PBEsol predicts that InGa2Al2P5 (space group I-4m2) (-1.5% (001) biaxial strain) has a lattice constant a of 3.855 Å, a lattice constant c of 28.14 Å, a density of 3.678 g/cm³, a mean distance to the nearest neighbour of 2.371 Å, a shortest distance from Al to its first shell of neighbours of 2.363 Å and a longest distance from Al to its first shell of neighbours of 2.365 Å.

Experiment gives unstrained NpFe2Si2 (ThCr2Si2 type, I4/mmm) a = 3.87 Å. PBEsol gives NpFe2Si2 (space group I4/mmm) (+4.5% (001) biaxial strain) (remark: doubtful) a lattice constant a of 4.082 Å, a lattice constant c of 8.991 Å, a density of 8.974 g/cm³, a shortest distance from Si to its first shell of neighbours of 2.294 Å and a longest distance from Si to its first shell of neighbours of 2.401 Å.